1. TaMo3S8 (P-6m2), +4.5% axial strain in the [0001] direction: GFN1-xTB (tight binding) (remark: doubtful: it relaxed to a cell whose proportions differ from the given one's by over 8%) volume 18.4 A^3/atom
2. SiC (R-3m), +0.8% uniaxial strain along [11-20]: HSE06@PBE calculated smallest direct gap 2.695 eV [measured: unstrained SiC (3C, F-43m): smallest direct gap 6.0 eV (298 K)]
3. NaCuTe (P4/nmm): PET-OMAD-S (machine-learned potential) lowest ω_opt(Γ) (< 0 if imaginary) -31.18 1/cm
4. RbHgMnF6 (Imma): PBE+U total magnetic moment per atom 0.00 μ_B/atom
5. Rb2ClBr (P4/mmm), +3% biaxial strain in the (001) plane, other dimensions held: PBEsol E_strained − E_unstrained 8.341 meV per atom, mean in-plane normal stress in the tension-positive convention 1.300 GPa
6. ordered W0.5Mo0.5O3 (P4212): LDA E_form -2.34 eV/atom
7. In2GaP3 (Cm): PBEsol average nearest-neighbor distance at the 4-coordinate P site 2.484 Å
8. CrNi15Al4 (P4/mmm): PBE unit-cell parameter a 3.549 Å, c 17.75 Å
9. TaNbC2 (Pmm2), on the lattice of TaNbN2: optB88-vdW density of electronic states g(E) within roughly 0.2 eV on either side of the Fermi level 0.744 states/eV per atom
10. ZnCl2, sheet: PBEsol unit-cell parameter a 3.521 Å, average nearest-neighbor distance ⟨d_NN⟩ 2.446 Å, vertical height h between the lowest and highest atoms 2.720 Å
11. ordered WS1.5Se0.5, 2D form, uniaxial strain of +2% parallel to the shortest primitive vector: PBE calculated energy gap 1.62 eV
12. Al4SbAs2P (P-42m): PET-OMat-S (machine-learned potential) second-order elastic constant C44 47.35 GPa, Voigt-Reuss-Hill Poisson ratio ν_VRH 0.261, empirically predicted hardness H_V 5.505 GPa, isotropic aggregate V_P 5.681 km s⁻¹, aggregate shear-wave velocity V_S 3.231 km s⁻¹, Debye characteristic temperature from elastic data 368.7 K